DFT results

* diamond cubic silicon in No. 227, interstitial Zr atom, charge +2, spin 1, about C3v symmetry, nucleus: Si with 4 Si at 2.35 to 2.36 Å, 4.54 Å from the atom with the most spin, mean of 6 alike: HSE06 (remark: the isotropic part lacks core polarization) smallest-magnitude principal value of the ²⁹Si hyperfine tensor -7.01 MHz, middle principal silicon-29 HFC value by magnitude -7.05 MHz, silicon-29 hyperfine interaction along the principal axis of strongest coupling -7.73 MHz